PBEsol predicts that a 5-atom Nb cluster on the bare TiC(100) surface (lowest form found, unreacted with the surface) (remark: the same calculation in r2SCAN+rVV10 missed its lab check; the program warned about an electronic state) has a binding energy per atom relative to free atoms (positive = bound) of 6.49 eV.
HSE06+D3(BJ)//r²SCAN+rVV10 gives monolayer MoTe2 with an adsorbed Re_2 cluster (lowest form found, unreacted with the surface) (remark: the same calculation in r2SCAN+rVV10 missed its lab check; rests on an intact structure that is metastable against reacting with the surface) a binding energy per atom relative to free atoms (positive = bound) of 2.68 eV.